Simulation summary

We ran PBE on PtSb2 (Pa-3, #205) (in the PtBi2 lattice) and found that its lowest optical phonon at the zone centre (negative if imaginary) is 62.99 cm⁻¹.
We ran vdW-DF-C09 on InGe (F-43m, #216) (pressure: 4 GPa) and found that its calculated band gap is 0.00 eV.
We ran MACE-MPA-0+D3(BJ) (machine-learned potential) on Be3Cd2Zn2S7 (R3m, #160) and found that its formation energy is -0.83 eV/atom.
We ran MACE-MPA-0 (machine-learned potential) on Ti3Ta3Al2C4 (P3m1, #156) and found that its shear modulus (Hill average) is 127.1 GPa, its Young's modulus (Hill average) is 312.7 GPa, its elastic constant C11 is 386.1 GPa, its elastic constant C12 is 113.5 GPa, its elastic constant C13 is 109.8 GPa and its elastic constant C33 is 310.0 GPa.
When HfAg5 (F-43m, #216) (pressure: 10 GPa) is calculated with PBE, the volume is 17.3 Å³/atom.
When InAl2Sb3 (Imm2, #44) is calculated with r2SCAN, the volume is 31.3 Å³/atom.
When LuAlO3 (R-3) is calculated with LDA, the formation energy is -3.61 eV/atom.
When SrPbF4 (P4/nmm, #129) is calculated with HSE06@PBE, the calculated smallest direct gap is 5.254 eV.
When GaGeSiO6 (P2, #3) is calculated with LDA, the formation energy is -2.05 eV/atom.
When ZrSiO4 (P4/nbm, #125) is calculated with HSE06@PBE, the calculated smallest direct gap is 5.569 eV.
We ran r2SCAN on Cs2KMn2F9 (P63/mmc, #194) and found that its largest spin moment on one atom is 3.770 μB.
We ran r2SCAN on SrCu2Ga (R-3m) (+1% uniaxial strain along [0001]) and found that its density of states within about 0.2 eV of the Fermi level is 0.444 states/eV per atom, its mean Fermi velocity is 6.635 10⁵ m/s, its energy relative to the unstrained cell is 0.566 meV/atom and its uniaxial stress, positive in tension is 0.979 GPa.